Simulation summary

We ran r2SCAN+rVV10 on the band of the C-H stretch of CH bonded to C and Si (2 modes per cell) at the reacting site after the step C2H2(g) → C2H2* (at the two atoms of one dimer (bare Si and bare Si)) on Si (001) (2×1 phase, H-capped elsewhere) (cell area 2.4 nm²) (remark: the product may have lower forms) and found that its harmonic wavenumber of the lowest mode in the band is 3087 cm⁻¹ and its ω_harm (highest mode of the band) is 3110 cm⁻¹.
When the band of the bend of OH bonded to Si (mixed with the Si-O stretch of OH bonded to Si; motion of the slab's own bonds; the 4th highest in wavenumber of 4 such; 3 modes per cell) on a-SiO2 with 4.1 surface OH sites per nm² (cell area 1.5 nm²) is calculated with r2SCAN+rVV10 (remark: such values missed their lab check in r2SCAN+rVV10; one small patch, and a learned potential made the glass; less sure, as it couples to atoms that were held), the harmonic wavenumber of the lowest mode in the band is 838 cm⁻¹, the ω_harm (highest mode of the band) is 894 cm⁻¹, the harmonic wavenumber for polarization perpendicular to the surface is 871 cm⁻¹ and the harmonic frequency for in-plane polarization is 854 cm⁻¹.